Computed values

We ran DFT-r2SCAN on rock-salt chromium nitride (-3% strain applied along the [111] axis) (remark: not the ground state) and found that its magnetic moment per atom is 1.4 Bohr magnetons per atom.
We ran DFT-r2SCAN on tetragonal BaMnPb2 [I4/mmm] and found that its magnetic moment per atom is 0.0 Bohr magnetons per atom.
We ran DFT-HSE06 on CrFeO3 [R3c] and found that its magnetic moment per atom is 0.0 Bohr magnetons per atom.
When cubic LiCuMn4S8 [F-43m] is calculated with DFT-PBE, the magnetic moment per atom is 0.7 Bohr magnetons per atom.